{"compound": "thermal ALD process for CoSi₂ with CoCl₂ as the first precursor and Si₃H₈ as the second reactant on Co- and Si-co-terminated CoSi₂(110)", "system": "doses: 10 Pa for 2 s then 100 Pa for 10 s, with 5 s purges", "method": "a mean-field microkinetic model on RPBE//rev-vdW-DF2 (worse than guessing on published processes)", "remark": "this model missed its lab check; growth may be false or begin too cold, as the functionals may put it too far downhill; growth from the precursor alone may be false; some by-products' volatility is assumed; self-limited growth; the amount may depend on the film's assumed reach", "net Co growth per cycle (100 °C) [atoms/nm²]": 16, "net Si growth per cycle (100 °C) [atoms/nm²]": 32, "net Co growth per cycle (200 °C) [atoms/nm²]": 18, "net Si growth per cycle (200 °C) [atoms/nm²]": 35, "net Co growth per cycle (300 °C) [atoms/nm²]": 21, "net Si growth per cycle (300 °C) [atoms/nm²]": 42}